Calculated properties

Formula; Space group; System; Theory; Remark; Result
NaCa2Ga4; Immm; -1.5% biaxial strain in the (100) plane; DFT (PBEsol); doubtful; strain-induced change in total energy 3.005 meV atom⁻¹
In4AlP4Sb; R3m; -1% uniaxial strain along [0001]; mBEEF; -; "strain-induced change in total energy 1.478 meV atom⁻¹; uniaxial stress (tension positive) -0.979 GPa"
ordered Rb₀.₅Na₂.₅As; No. 71; +0.5% biaxial strain in the (010) plane; DFT (PBEsol); -; "strain-induced change in total energy 0.015 meV atom⁻¹; average in-plane stress (tensile positive) 0.169 GPa"
In2AlN2As; P3m1; +2% biaxial strain in the (0001) plane, other dimensions held; DFT (PBEsol); doubtful; strain-induced change in total energy 9.021 meV atom⁻¹
BaSr3Zr4O12; P-42m; -0.5% biaxial strain in the (001) plane; rigid-ion Morse (force field); -; "strain-induced change in total energy 0.727 meV atom⁻¹; average in-plane stress (tensile positive) -1.641 GPa"
WMo2TaO8; P2/m; +1.12% shear strain between [100] and [001]; PET-OMAD-S (machine-learned potential); -; "strain-induced change in total energy 1.399 meV atom⁻¹; shear stress 3.505 GPa"
Nb₄VRh₅; No. 123; +1.5% biaxial strain in the (001) plane, other dimensions held; DFT (PBEsol); doubtful; strain-induced change in total energy 10.46 meV atom⁻¹
Ir₇RhNi₂; No. 156; -3% uniaxial strain along [0001]; r2SCAN meta-GGA; -; "strain-induced change in total energy 16.33 meV atom⁻¹; uniaxial stress (tension positive) -13.42 GPa"
TaNbO₅; No. 6; +1.6% biaxial strain in the (001) plane; DFT (PBEsol); -; "strain-induced change in total energy 9.448 meV atom⁻¹; average in-plane stress (tensile positive) 7.211 GPa"
Hf₂PtSe₃Te₃; No. 8; -0.8% uniaxial strain along [100]; r2SCAN+D3(BJ); -; "strain-induced change in total energy 0.179 meV atom⁻¹; uniaxial stress (tension positive) -0.243 GPa"
PdAg₂Se; No. 63; -2.25% biaxial strain in the (001) plane, other dimensions held; PET-OMAD-S (machine-learned potential); -; "strain-induced change in total energy 13.62 meV atom⁻¹; average in-plane stress (tensile positive) -5.886 GPa"
strontium dioxide; No. 139; +1% uniaxial strain along [100]; r2SCAN+SOC; -; "strain-induced change in total energy 0.604 meV atom⁻¹; uniaxial stress (tension positive) 1.418 GPa"
PbGe2Si5; Pmm2; +1.2% uniaxial strain along [001]; GFN1-xTB (tight binding); -; "strain-induced change in total energy 0.732 meV atom⁻¹; uniaxial stress (tension positive) 0.787 GPa"
MnCo2Sn; Fm-3m; +1% biaxial strain in the (111) plane; MACE-MPA-0 (machine-learned potential); -; "strain-induced change in total energy 2.994 meV atom⁻¹; average in-plane stress (tensile positive) 3.510 GPa"
ordered Hg₀.₃₇₅Zn₀.₆₂₅S₀.₆₂₅Se₀.₃₇₅; No. 156; -1% biaxial strain in the (0001) plane; Stillinger-Weber (force field); -; "strain-induced change in total energy 1.611 meV atom⁻¹; average in-plane stress (tensile positive) -1.130 GPa"
ordered W₀.₅Mo₀.₅Pd₂; No. 123; +3% shear strain between [001] and [110]; EAM (force field); -; "strain-induced change in total energy 2.261 meV atom⁻¹; shear stress 1.527 GPa"